Calculated properties

DFT (PBEsol) gives LaAgW₂O₈ (C2/m) an average distance from La to its 8 nearest neighbors of 2.496 angstrom.